r2SCAN+rVV10 run on amorphous SiO2 with 4.1 OH per nm², full inhibitor layer of butyl(dimethylamino)dimethylsilane (bound by SiMe2(nBu)(NMe2) + H* → SiC6H15* + C2H7N), 1.45 nm² cell, 2.1 molecules per nm² (remark: one patch of a glass that a learned potential made; the slab has a lower form) finished: E_HOMO − E_vac of the slab = -6.60 eV, conduction band minimum of the slab relative to vacuum = -1.29 eV